With r2SCAN+U, we obtain for TiO2(B) [C2/m] a shear modulus of 67 GPa and a Young's modulus of 182 GPa. Measurements on TiO2 (phase not stated) find a Young's modulus of 280 GPa (typical, dense ceramic). Measurements on TiO2 (rutile, P42/mnm) find a shear modulus of 111 GPa.
Calculations on orthorhombic HfCuKTe₂S [Cmcm] with r2SCAN+rVV10 yield a shear modulus of 25 GPa and a Young's modulus of 62 GPa.
With r2SCAN meta-GGA, we obtain for rhombohedral Cu₃IrMgCa [R3m] a shear modulus of 47 GPa and a Young's modulus of 123 GPa.
Calculations on tetragonal Al₁₈AuPtBa₅ [P4/nmm] with r2SCAN meta-GGA yield a shear modulus of 37 GPa and a Young's modulus of 92 GPa.
With r2SCAN meta-GGA, we obtain for Mn5AlB6 [Pmmm] a shear modulus of 151 GPa and a Young's modulus of 344 GPa.
Calculations on tetragonal Lu₃SeS [P4/nmm] with r2SCAN+D4 yield a shear modulus of 51 GPa and a Young's modulus of 128 GPa.
With r2SCAN+U, we obtain for orthorhombic VCuO₃ [Pnma] a shear modulus of 27 GPa and a Young's modulus of 68 GPa.
Calculations on Cu2CdO4 [I41/a] with r2SCAN+U+rVV10 yield a shear modulus of 57 GPa and a Young's modulus of 152 GPa.
Calculations on rhombohedral Pt₃Ni₁₃Sc₆Si₇ [R3m] with r2SCAN meta-GGA yield a shear modulus of 86 GPa and a Young's modulus of 222 GPa.
With r2SCAN meta-GGA, we obtain for tetragonal Cu₂TiZrGeSi [I4mm] a shear modulus of 88 GPa and a Young's modulus of 221 GPa.
Calculations on rhombohedral TaKN₂ [R3̄m] with r2SCAN meta-GGA yield a shear modulus of 98 GPa and a Young's modulus of 239 GPa.
Calculations on rhombohedral Ni₁₅Sc₆Si₇ [R3m] with r2SCAN meta-GGA yield a shear modulus of 87 GPa and a Young's modulus of 220 GPa.
With r2SCAN meta-GGA, we obtain for Mn7Ni2Al7 [Pmmm] a shear modulus of 82 GPa and a Young's modulus of 200 GPa.
Calculations on rhombohedral SnPdF₆ [R3̄] with r2SCAN meta-GGA yield a shear modulus of 20 GPa and a Young's modulus of 49 GPa.
With r2SCAN meta-GGA, we obtain for orthorhombic SnPr₂S₅ [Pbam] a shear modulus of 34 GPa and a Young's modulus of 89 GPa.
Calculations on orthorhombic Pd₂LaGe [Pnma] with r2SCAN meta-GGA yield a shear modulus of 30 GPa and a Young's modulus of 82 GPa.
With r2SCAN meta-GGA, we obtain for trigonal LiNb₆In₂B₃Bi₂ [P3̄m1] a shear modulus of 51 GPa and a Young's modulus of 133 GPa.
With r2SCAN meta-GGA, we obtain for NaCoMnO4 [Pmmn] a shear modulus of 52 GPa and a Young's modulus of 132 GPa.
With r2SCAN meta-GGA, we obtain for Nb3S4 [P63/m] a shear modulus of 52 GPa and a Young's modulus of 133 GPa.
With r2SCAN meta-GGA, we obtain for monoclinic ZrZnK₂Se₃S [Pm] a shear modulus of 20 GPa and a Young's modulus of 52 GPa.
Calculations on monoclinic Pt₃NiSi₄ [P2₁/m] with r2SCAN meta-GGA yield a shear modulus of 84 GPa and a Young's modulus of 220 GPa.
With r2SCAN meta-GGA, we obtain for hexagonal Sc₄C₂SbH₂ [P6₃/mmc] a shear modulus of 74 GPa and a Young's modulus of 181 GPa.
With r2SCAN+rVV10, we obtain for Ga2Ge2SeS [R3m] a shear modulus of 25 GPa and a Young's modulus of 62 GPa.
Calculations on tetragonal TiGeAs [P4/nmm] with r2SCAN meta-GGA yield a shear modulus of 84 GPa and a Young's modulus of 205 GPa.